Calculated properties

MgO, As interstitial (As_i), charge +3 by PBEsol => on-site IFC of As (softest axis) 27.2 eV/Å², intermediate principal on-site spring constant k_mid of arsenic 27.2 eV/Å², As self-force constant along the stiffest principal axis 38.6 eV/Å²
Si, As interstitial (As_i), charge +1 by HSE06 (remark: from a small supercell, whose images affect the defect strongly) => on-site IFC of As (softest axis) 5.0 eV/Å², intermediate principal on-site spring constant k_mid of arsenic 9.9 eV/Å², As self-force constant along the stiffest principal axis 15.9 eV/Å²